| Crystal | Case | Theory | Remark | Near-Fermi-level density of states (DOS, window half-width ≈ 0.4 eV) [states/eV per atom] |
|---|---|---|---|---|
| 2Ha-Se2Ta | lead substituting for tantalum, with 5.56% lead | r2SCAN+D3(BJ) | doubtful: the cells may differ in a second way, such as a distortion that only some of them made, so their differences needn't come from the stated change | 0.543 |